Calculated properties

- a-SiO2 terminated by OH at an areal density of 4.1 nm⁻², band of the O-H stretch of hydrogen-bonded OH bonded to Si (one mode per cell) at the reacting site after the step O-H* + (O)2Hf(NEtMe)2* → (O)3Hf(NEtMe)* + HNEtMe (earlier: Hf(NEtMe)4 binds at O-H and loses NEtMe as HNEtMe, then the grafted group loses NEtMe as HNEtMe to another O-H), simulation cell of 1.5 nm²: r2SCAN+rVV10 (remark: such values missed their lab check in r2SCAN+rVV10; one small patch, and a learned potential made the glass; the product may have lower forms; rough for a hydrogen-bonded group) anharmonic wavenumber estimated from a Morse potential 3365 cm⁻¹